## α-cristobalite SiO2(101) slab with 4.9 single Si–OH groups per square nanometer of surface, reaction O-SiH2(NEt2)* + H2O2 → O-SiH2(OOH)* + HNEt2 (co-reactant's ligand exchange; following O-H* + SiH2(NEt2)2 → O-SiH2(NEt2)* + HNEt2; the grafted Si is bonded to one O of the surface), calculated in a cell of 1.63 square nanometers
transition-state theory on HSE06-D3(BJ)//r2SCAN+rVV10 with a CCSD(T) cluster correction results
remark: r2SCAN+rVV10 missed its lab check on barriers; other bonds change too
common logarithm of the reaction rate in s⁻¹ per open site under 1 Torr of reactant gas at 100 °C: 3.0
common logarithm of the reaction rate in s⁻¹ per open site under 1 Torr of reactant gas at 200 °C: 2.7
common logarithm of the reaction rate in s⁻¹ per open site under 1 Torr of reactant gas at 300 °C: 2.5
common logarithm of the reaction rate in s⁻¹ per open site under 1 Torr of reactant gas at 400 °C: 2.4
log10 surface reaction rate constant (s⁻¹, from the adsorbed state, 100 °C): 6.7
log10 surface reaction rate constant (s⁻¹, from the adsorbed state, 200 °C): 8.0